a free-standing (011) film of 12 cation layers cut from polar orthorhombic (Pca21) ZrO2, polar axis c, with 1 × (F⁻ added on the positive face and O replaced by F on the negative face) per 38 Å² cell
functional: r²SCAN+rVV10
remark: not checked against measurements
d_7,8 (cation layers numbered from the P+ surface): 1.785 Å
d_8,9 (cation layers numbered from the P+ surface): 1.808 Å
d_9,10 (cation layers numbered from the P+ surface): 1.769 Å
d_10,11 (cation layers numbered from the P+ surface): 1.873 Å
d_11,12 (cation layers numbered from the P+ surface): 1.622 Å

amorphous Si3N4 film surface with NH2 and NH site densities of 4.3 and 4.3 nm⁻², respectively, bis(ethylcyclopentadienyl)ruthenium adsorbed, lateral cell area 1.16 nm², under 10 Pa of gas
functional: transition-state theory on ωB97M-V//r²SCAN+rVV10
remark: not checked against measurements; crowded by its periodic images; one patch of a glass that a learned potential made; the slab has a lower form
log10 of the fractional coverage of physisorbed or chemisorbed intact molecules in equilibrium with the gas at 250 °C, not counting reactions: -4.5